First-principles data

| Crystal | Symmetry | Case | Method | Remark | Result |
|---|---|---|---|---|---|
| NiRh2Al3 | P-3m1 | neutral Rh vacancy, 36-atom simulation cell, with respect to the elemental phases | DFT-PBEsol | - | E_f 1.7 eV |
| Ca2Rh3CuSb4 | P-4m2 | neutral Sb vacancy (site 1 of 3), supercell of 30 atoms | DFT-HSE06 | - | density of states within about 0.4 eV of the Fermi energy 0.467 states/eV per atom |
| Mg4IrRh3 | R-3m | - | SevenNet-l3i5 (machine-learned potential) | - | Hill shear modulus 38.71 GPa; polycrystalline Young's modulus (Hill) 105.9 GPa; C11 199.3 GPa; C12 108.2 GPa; C13 94.19 GPa; C33 205.2 GPa |
| Ba2AlGa3Se8 | Pm | - | AM05 | doubtful: it includes the strain energy of another functional's geometry | ΔEf -1.2 eV/atom |